DFT results

## amorphous SiO2 with 4.1 OH per nm², C atom (in C4H10OSi; bonded to 3 H and O) of the adsorbed product of the step O-H* + O-Si(nPr)(OMe)2* → (O)2Si(nPr)(OMe)* + MeOH (earlier: Si(nPr)(OMe)3 binds at O-H and loses OMe as MeOH), coverage 0.69 per nm²
r2SCAN ΔSCF on r2SCAN+rVV10 geometries results
remark: not checked against measurements; one small patch, and a learned potential made the glass; the surface is metastable, as it has a lower form; the product may have lower forms
core-level C 1s binding-energy shift (relative to C bonded to 3 H and O in gaseous Si(nPr)(OMe)3): 0.19 eV
initial-state part of the C 1s shift (relative to C bonded to 3 H and O in gaseous Si(nPr)(OMe)3): 0.80 eV
final-state (screening) part of the C 1s shift (relative to C bonded to 3 H and O in gaseous Si(nPr)(OMe)3): -0.61 eV

## bare Ru(0001), C atom (in C2H6N; bonded to 3 H and N; one of 2 alike) of reacted Ta(NMe2)5 (split into C8H24N4Ta (on Ru) and C2H6N (on Ru)), coverage 0.99 per nm²
RPBE ΔSCF on r2SCAN+rVV10 geometries results
remark: not checked against measurements; other products may be lower
C 1s core-electron binding energy shift ΔCEBE relative to C with 3 H and N as bonded neighbours in Ta(NMe2)5 vapour, after adding the work function of the surface without the adsorbate: -0.33 eV